Computed values

Calculations on Ba2CeTiO6 (space group Fm-3m) with DFT-PBEsol yield a D_calc of 6.34 g/cc and a decomposition energy (negative if stable) of 20 meV per atom. With r2SCAN+rVV10, we obtain for Sr9Y2O12 (space group Cmmm) a D_calc of 4.90 g/cc, a decomposition energy (negative if stable) of 53 meV per atom and a cohesive energy (E_coh) of 5.81 eV atom⁻¹. Calculations on Cd2Sn3O8 (space group C2/m) with DFT-r2SCAN yield a V/N of 13.6 A^3/atom. With DFT-r2SCAN, we obtain for Ba3Mg6Bi5Sb (space group P-3m1) a D_calc of 5.61 g/cc, a decomposition energy (negative if stable) of 1 meV per atom and a cohesive energy (E_coh) of 2.85 eV atom⁻¹.